Computed values

Task: estimate the HSEsol result for a (100)-oriented surface of zirconia (ZrO2) (P42/nmc) (8.9 Å film).
Answer: computed lowest direct band-gap energy E_dir 4.634 eV
When ZrO2 (tetragonal, P42/nmc) is measured, the smallest direct gap is 5.87 eV (film, nanostructure, 5 nm layers in Al2O3 nanolaminate, Al2O3 absorption subtracted, optical transmission and reflection).

Q: What does DFT-PBE give for ZrTiSi4(010) (Amm2) (5.4 Å film)?
A: The vacuum work function is 4.37 eV.

Q: What does DFT-PBE give for a (001) thin film of aluminum arsenide (AlAs) (about 8 Å thick, with Sb for the outermost Al)?
A: The average nearest-neighbour interatomic distance is 2.608 Å, the out-of-plane distance between the outermost atoms is 6.595 Å and the separation between a replacement atom and the closest atom in the rest of the thin film is 2.774 Å.

Task: estimate the DFT-PBEsol result for a bromine substitutional on tellurium in CdHgSeTe (Pmm2) (25% Br).
Answer: computed energy separation between the highest filled and lowest empty states 0.000 eV

Task: estimate the DFT-PBEsol result for Zr2CuSe4 (I41/amd).
Answer: unit-cell parameter a 7.620 Å and unit cell dimension c 10.78 Å

Task: estimate the DFT-PBE result for a chlorine substitutional on tellurium (7-fold site) in La7RuPdTe2 (Cm) (25% Cl).
Answer: DOS near EF (about ±0.4 eV) 1.008 states/eV per atom

Task: estimate the PBE+D3 result for the (010) surface of Au2S3 (Fdd2) (10.8 Å film).
Answer: valence band maximum below the vacuum level 5.12 eV

Q: What does DFT-PBEsol give for a neutral missing molybdenum atom (site 1 of 2) in beta′-molybdenum trioxide (32-atom cell, Mo-rich)?
A: The formation energy is 10.33 eV.

Task: estimate the DFT-PBEsol result for PdNi4 (C2/m).
Answer: DOS near EF (about ±0.4 eV) 1.575 states/eV per atom, near-EF spin polarization -65.53 % and largest single-site spin moment (m_max) 0.713 μ_B

Q: What does DFT-PBE give for Sc3AlIn2N6(100) (C2/m) (4.7 Å film)?
A: The computed bandgap is 0.00 eV.

Task: estimate the PBE0@PBE result for a two-dimensional crystal of Ga2TeSe (P-3m1) (1 layer) (remark: doubtful).
Answer: valence band maximum below the vacuum level 5.82 eV

Task: estimate the DFT-r2SCAN result for a neutral missing silicon atom (next to 3 Mo, 5 Si and 2 W) in WMoSi4 (P21/m) (24-atom cell, from the pure elements).
Answer: formation energy 2.99 eV

Task: estimate the PBE0@PBE result for HfMoN2O2 (C2/m).
Answer: computed bandgap 2.60 eV

Q: What does PBEsol+D3 give for MgZnGeSiN4 (P1)?
A: The computed bandgap is 2.74 eV.

Task: estimate the DFT-PBEsol result for GaInAsSb (R3m).
Answer: atomic volume 28.4 Å3/atom

Q: What does DFT (LDA) give for Sb substituting for Si (site 2 of 2) in R8 Si (R-3) (1 in 32) (remark: doubtful: it includes the strain energy of another functional's geometry)?
A: The ΔE_sub is 0.88 eV.

Task: estimate the PET-OMat-S (machine-learned potential) result for Hf3ZrO8 (I-42m).
Answer: atomic volume 11.3 Å3/atom

Task: estimate the DFT-PBEsol result for B substituting for Si (site 2 of 2) in α-Si3N4 (P31c) (1 in 12).
Answer: unit-cell parameter a 7.731 Å, unit cell dimension c 5.569 Å, mean distance between the dopant and its 4 nearest neighbours 1.599 Å and relative variation of the volume per atom -2.820 %

Task: estimate the DFT-PBEsol result for Fe3NiP2(100) (Pmn21) (5.3 Å film).
Answer: surface energy σ 2.39 J m-2

Q: What does PBE+D3 give for a cadmium substitutional on magnesium in hexagonal magnesium diboride (1 in 8)?
A: The DOS near EF (about ±0.4 eV) is 0.218 states/eV per atom.

Task: estimate the DFT-r2SCAN result for PbZnSSe(10-10) (P63mc) (3.4 Å film).
Answer: valence band maximum below the vacuum level 5.43 eV

Task: estimate the DFT-PBE result for the (0001) surface of Pt2Si3 (P63/mmc) (12.1 Å film).
Answer: surface energy σ 1.10 J m-2

Task: estimate the MACE-MPA-0+D3(BJ) (machine-learned potential) result for a two-dimensional crystal of ScSbSe2Te (R3m) (1 layer).
Answer: cleaving energy 0.51 J m-2

Q: What does PET-OMAD-S (machine-learned potential) give for Cd6SeS5 (P31m)?
A: The polycrystalline transverse sound velocity is 1.796 km s⁻¹ and the ΘD (elastic) is 205.5 K.